{"compound": "Ba6BiSb2At3", "space_group": "C2/m", "method": "r2SCAN+rVV10", "average partial charge on barium by Bader partitioning [e]": 1.33, "average partial charge on bismuth by Bader partitioning [e]": -1.81, "average partial charge on antimony by Bader partitioning [e]": -1.86, "average partial charge on astatine by Bader partitioning [e]": -0.82}
{"compound": "strontium cobalt niobium oxide (Sr3Co2NbO9)", "space_group": "C2", "method": "r2SCAN+U", "average partial charge on strontium by Bader partitioning [e]": 1.64, "average partial charge on cobalt by Bader partitioning [e]": 1.75, "average partial charge on niobium by Bader partitioning [e]": 2.81, "average partial charge on oxygen by Bader partitioning [e]": -1.25}